## Pnnm Zr2Se(100) on I4/mmm TiAl3(112)
r2SCAN+rVV10 results
work of separation: 1.80 J/m²
shortest nearest-neighbour distance across the interface: 2.51 Å
contact potential difference Φ(film) − Φ(substrate): -0.251 eV

## tetragonal NaMgAs(001) on top of cubic germanium(110), lattice match 2
r2SCAN+rVV10 results
work of separation: 0.448 J/m²
shortest nearest-neighbour distance across the interface: 2.68 Å
interface dipole: -2.06 eV

## I-42d CuGaS2(101) on F-43m GaAs(110)
r2SCAN+rVV10 results
work of separation: 0.774 J/m²
shortest nearest-neighbour distance across the interface: 2.29 Å
interface dipole: 0.177 eV

## tetragonal NbPd<sub>3</sub>(101) on top of cubic copper(111), lattice match 3
r2SCAN+rVV10 results
work of separation: 3.69 J/m²
shortest nearest-neighbour distance across the interface: 2.37 Å
contact potential difference Φ(film) − Φ(substrate): -0.307 eV

## Cu<sub>3</sub>Au(111) deposited on yttrium oxyfluoride (0001)
r2SCAN+rVV10 results
remark: this method failed a lab check: a work of adhesion's change between two substrates
work of separation: 0.430 J/m²
effective work of adhesion min(W<sub>sep</sub>, 2γ_metal): 0.429 J/m²
Young's contact angle: 137 °

## cubic sodium bromide (100) on top of tetragonal Cu<sub>2</sub>ZnGeTe<sub>4</sub>(001)
r2SCAN+rVV10 results
work of separation: 0.338 J/m²
shortest nearest-neighbour distance across the interface: 2.68 Å
interface dipole: -0.808 eV

## hexagonal lanthanum(0001) on top of cubic PtIn<sub>2</sub>(111)
r2SCAN+rVV10 results
work of separation: 2.26 J/m²
shortest nearest-neighbour distance across the interface: 3.04 Å
contact potential difference Φ(film) − Φ(substrate): -0.970 eV

## orthorhombic platinum silicide (011) on top of trigonal barium zincate (10-10)
r2SCAN+rVV10 results
remark: this method failed a lab check: work of separation
work of separation: 2.58 J/m²

## titanium disilicide (010) [Cmcm] on top of cubic titanium carbide (100)
r2SCAN+rVV10 results
work of separation: 2.71 J/m²
shortest nearest-neighbour distance across the interface: 1.85 Å
contact potential difference Φ(film) − Φ(substrate): -0.0185 eV

## CuAu(101) deposited on N-ended tungsten carbide-type tantalum nitride (0001)
r2SCAN+rVV10 results
work of separation: 1.98 J/m²
effective work of adhesion min(W<sub>sep</sub>, 2γ_metal): 1.98 J/m²
Young's contact angle: 66.1 °
interfacial separation: 1.89 Å

## tetragonal tin(101) on top of orthorhombic V<sub>6</sub>Si<sub>5</sub>(011)
r2SCAN+rVV10 results
work of separation: 2.07 J/m²
shortest nearest-neighbour distance across the interface: 2.66 Å
contact potential difference Φ(film) − Φ(substrate): 0.161 eV

## orthorhombic bismuth oxysulfide (110) on top of rhombohedral Bi<sub>2</sub>GeTe<sub>4</sub>(0001)
r2SCAN+rVV10 results
work of separation: 0.275 J/m²
shortest nearest-neighbour distance across the interface: 3.30 Å
interface dipole: -0.0218 eV